Computed values

compound	case	theory	remark	result
rutile GeO2:Ta (P42/mnm) with Ta_Ge on 2.08% of Ge sites, 7.5×10²⁰ cm⁻³	periodic array of neutral dopants, at the undoped r2SCAN lattice, no spin-orbit coupling	LAK on r²SCAN geometries	not checked against measurements; dopant states pin the Fermi level, so the carrier count is an estimate	rms electron–defect scattering matrix element of the dopant multiplied by supercell volume Ω, for q = 0.62 Å⁻¹ at 1.07 eV from the conduction band edge 21 eV Å³
Si3Ge (P-4m2) doped with oxygen to 7.5×10²⁰ cm⁻³ (6.25% of the germanium sites)	ordered alloy, periodic array of neutral dopants, at the undoped r2SCAN lattice, site symmetry mm2, no spin-orbit coupling	HSE06 on r²SCAN geometries	not checked against measurements	rms electron–defect scattering matrix element of the dopant multiplied by supercell volume Ω, for q = 0.57 Å⁻¹ at 0.21 eV from the conduction band edge 15 eV Å³
boron-doped InSb (F-43m) with a dopant concentration of 4.5×10²⁰ atoms/cm³ (3.12% of the indium replaced)	periodic array of neutral dopants, at the undoped r2SCAN+rVV10 lattice, no spin-orbit coupling	DFT (r2SCAN)	not checked against measurements; the doped cell's gap is inverted; the doped cell is a semimetal	rms electron–defect scattering matrix element of the dopant multiplied by supercell volume Ω, for q = 0.83 Å⁻¹ at 0.74 eV from the conduction band edge 230 eV Å³
2H-MoTe2:O (P63/mmc, [O] = 5.4×10²⁰ cm⁻³, 2.08% of Te sites)	bulk layered crystal, periodic array of neutral dopants, at the undoped r2SCAN+rVV10 lattice, no spin-orbit coupling	r²SCAN on r²SCAN+rVV10 geometries	not checked against measurements	rms electron–defect scattering matrix element of the dopant multiplied by supercell volume Ω, for q = 0.59 Å⁻¹ at 0.02 eV from the conduction band edge 34 eV Å³
2H-WSe2:S (P63/mmc, [S] = 6.7×10²⁰ cm⁻³, 2.08% of Se sites)	bulk layered crystal, periodic array of neutral dopants, at the undoped r2SCAN+rVV10 lattice, no spin-orbit coupling	LAK on r²SCAN+rVV10 geometries	not checked against measurements	rms electron–defect scattering matrix element of the dopant multiplied by supercell volume Ω, for q = 0.64 Å⁻¹ at 0.01 eV from the conduction band edge 6 eV Å³
CdTe (F-43m) with Cl on 6.25% of the Te sites (9.0×10²⁰ cm⁻³)	periodic array of neutral dopants, at the undoped r2SCAN+rVV10 lattice, no spin-orbit coupling	LAK on r²SCAN geometries	not checked against measurements	rms electron–defect scattering matrix element of the dopant multiplied by supercell volume Ω, for q = 0.96 Å⁻¹ at 1.06 eV from the conduction band edge 110 eV Å³
MgZnO2 (Pmc21) with Ge on 3.12% of the Mg sites (6.6×10²⁰ cm⁻³)	ordered alloy, periodic array of neutral dopants, at the undoped r2SCAN lattice, no spin-orbit coupling	TASK on r²SCAN geometries	not checked against measurements	rms electron–defect scattering matrix element of the dopant multiplied by supercell volume Ω, for q = 0.56 Å⁻¹ at 0.78 eV from the conduction band edge 210 eV Å³
Ga-doped MgZnO2 (Pmc2₁) with 3.12% of the Mg sites replaced by Ga (6.6×10²⁰ cm⁻³)	ordered alloy, periodic array of neutral dopants, at the undoped r2SCAN lattice, no spin-orbit coupling	TASK on r²SCAN geometries	not checked against measurements	rms electron–defect scattering matrix element of the dopant multiplied by supercell volume Ω, for q = 0.56 Å⁻¹ at 0.78 eV from the conduction band edge 140 eV Å³
heavily doped InGaZnO4 (R3m) in which 1.4×10²¹ germanium atoms per cm³ replace 11.1% of the zinc atoms	crystal with Ga and Zn in separate layers, periodic array of neutral dopants, at the undoped r2SCAN lattice, site symmetry m, no spin-orbit coupling	HSE06 on r²SCAN geometries	not checked against measurements	rms electron–defect scattering matrix element of the dopant multiplied by supercell volume Ω, for q = 0.73 Å⁻¹ at 1.51 eV from the conduction band edge 81 eV Å³
InN (space group P6_3mc) doped with 4.5×10²⁰ cm⁻³ of C replacing 1.39% of the In atoms	periodic array of neutral dopants, at the undoped r2SCAN lattice, site symmetry m, no spin-orbit coupling	LAK on r²SCAN geometries	not checked against measurements	rms electron–defect scattering matrix element of the dopant multiplied by supercell volume Ω, for q = 0.37 Å⁻¹ at 0.90 eV from the conduction band edge 5 eV Å³
2H-WSe2:F (P63/mmc, [F] = 3.2×10²⁰ cm⁻³, 1% of Se sites)	bulk layered crystal, periodic array of neutral dopants, at the undoped r2SCAN+rVV10 lattice, site symmetry m, no spin-orbit coupling	LAK on r²SCAN+rVV10 geometries	not checked against measurements; another form is close in energy, and other methods may prefer it	rms electron–defect scattering matrix element of the dopant multiplied by supercell volume Ω, for q = 0.76 Å⁻¹ at 0.01 eV from the conduction band edge 34 eV Å³
ZnO (space group P6_3mc) doped with 5.9×10²⁰ cm⁻³ of I replacing 1.39% of the O atoms	periodic array of neutral dopants, at the undoped r2SCAN lattice, no spin-orbit coupling	TASK on r²SCAN geometries	not checked against measurements	rms electron–defect scattering matrix element of the dopant multiplied by supercell volume Ω, for q = 0.40 Å⁻¹ at 0.54 eV from the conduction band edge 98 eV Å³
AlP (F-43m) with Te on 3.12% of the P sites (7.6×10²⁰ cm⁻³)	periodic array of neutral dopants, at the undoped r2SCAN lattice, no spin-orbit coupling	LAK on r²SCAN geometries	not checked against measurements	rms electron–defect scattering matrix element of the dopant multiplied by supercell volume Ω, for q = 1.15 Å⁻¹ at 0.00 eV from the conduction band edge 91 eV Å³
MgZnO2 (Pmc21) with Ga on 3.12% of the Zn sites (6.6×10²⁰ cm⁻³)	ordered alloy, periodic array of neutral dopants, at the undoped r2SCAN lattice, no spin-orbit coupling	LAK on r²SCAN geometries	not checked against measurements	rms electron–defect scattering matrix element of the dopant multiplied by supercell volume Ω, for q = 0.56 Å⁻¹ at 0.78 eV from the conduction band edge 93 eV Å³
chlorine-doped cubic SrTiO3 (space group Pm-3m), 2.08% O-site substitution, 1.0×10²¹ cm⁻³	periodic array of neutral dopants, at the undoped r2SCAN lattice, no spin-orbit coupling	DFT (r2SCAN)	not checked against measurements; forms that distort the whole host were lower	rms electron–defect scattering matrix element of the dopant multiplied by supercell volume Ω, for q = 0.80 Å⁻¹ at 0.09 eV from the conduction band edge 10 eV Å³
AlN (P63mc) with Si on 1.39% of the Al sites (6.7×10²⁰ cm⁻³)	periodic array of neutral dopants, at the undoped r2SCAN lattice, site symmetry m, no spin-orbit coupling	DFT (r2SCAN)	not checked against measurements; another form is close in energy, and other methods may prefer it	rms electron–defect scattering matrix element of the dopant multiplied by supercell volume Ω, for q = 0.42 Å⁻¹ at 0.50 eV from the conduction band edge 38 eV Å³
Zn2SnO4 (P4122) doped with 1.5×10^21 cm^-3 Zr on Zn sites (6.25% substitution)	periodic array of neutral dopants, site beside 6 O, at the undoped r2SCAN lattice, site symmetry 2, no spin-orbit coupling	HSE06 on r²SCAN geometries	not checked against measurements; another form is close in energy, and other methods may prefer it	rms electron–defect scattering matrix element of the dopant multiplied by supercell volume Ω, for q = 0.81 Å⁻¹ at 1.69 eV from the conduction band edge 36 eV Å³
sulfur-doped AlP (F-43m) with a dopant concentration of 3.8×10²⁰ atoms/cm³ (1.56% of the phosphorus replaced)	periodic array of neutral dopants, at the undoped r2SCAN lattice, no spin-orbit coupling	TASK on r²SCAN geometries	not checked against measurements	rms electron–defect scattering matrix element of the dopant multiplied by supercell volume Ω, for q = 1.15 Å⁻¹ at 0.00 eV from the conduction band edge 74 eV Å³
boron-doped InP (F-43m) with a dopant concentration of 3.1×10²⁰ atoms/cm³ (1.56% of the indium replaced)	periodic array of neutral dopants, at the undoped r2SCAN+rVV10 lattice, no spin-orbit coupling	DFT (r2SCAN)	not checked against measurements	rms electron–defect scattering matrix element of the dopant multiplied by supercell volume Ω, for q = 0.93 Å⁻¹ at 0.88 eV from the conduction band edge 220 eV Å³
Si-doped α-Ga2O3 (R-3c) with 3.12% of the Ga sites substituted (1.3×10²¹ cm⁻³)	periodic array of neutral dopants, at the undoped r2SCAN lattice, no spin-orbit coupling	HSE06 on r²SCAN geometries	not checked against measurements	rms electron–defect scattering matrix element of the dopant multiplied by supercell volume Ω, for q = 0.70 Å⁻¹ at 1.31 eV from the conduction band edge 21 eV Å³
heavily doped InGaZnO4 (R3m) in which 1.4×10²¹ tantalum atoms per cm³ replace 11.1% of the zinc atoms	crystal with Ga and Zn in separate layers, periodic array of neutral dopants, at the undoped r2SCAN lattice, site symmetry m, no spin-orbit coupling	LAK on r²SCAN geometries	not checked against measurements; another form is close in energy, and other methods may prefer it	rms electron–defect scattering matrix element of the dopant multiplied by supercell volume Ω, for q = 0.73 Å⁻¹ at 1.51 eV from the conduction band edge 20 eV Å³
In2O3:Mo (Ia-3, [Mo] = 9.5×10²⁰ cm⁻³, 3.12% of In sites)	periodic array of neutral dopants, site beside 6 O, at the undoped r2SCAN lattice, site symmetry -3, no spin-orbit coupling	HSE06 on r²SCAN geometries	not checked against measurements; another form is close in energy, and other methods may prefer it	rms electron–defect scattering matrix element of the dopant multiplied by supercell volume Ω, for q = 0.62 Å⁻¹ at 1.21 eV from the conduction band edge 64 eV Å³
H-doped MgZnO2 (Pmc2₁) with 1.56% of the O sites replaced by H (6.6×10²⁰ cm⁻³)	ordered alloy, periodic array of neutral dopants, site beside 2 Mg and 2 Zn, at the undoped r2SCAN lattice, site symmetry m, no spin-orbit coupling	DFT (r2SCAN)	not checked against measurements; another form is close in energy, and other methods may prefer it	rms electron–defect scattering matrix element of the dopant multiplied by supercell volume Ω, for q = 0.56 Å⁻¹ at 0.78 eV from the conduction band edge 140 eV Å³
2H-WSe2:O (P63/mmc, [O] = 6.7×10²⁰ cm⁻³, 2.08% of Se sites)	bulk layered crystal, periodic array of neutral dopants, at the undoped r2SCAN+rVV10 lattice, no spin-orbit coupling	LAK on r²SCAN+rVV10 geometries	not checked against measurements	rms electron–defect scattering matrix element of the dopant multiplied by supercell volume Ω, for q = 0.64 Å⁻¹ at 0.01 eV from the conduction band edge 22 eV Å³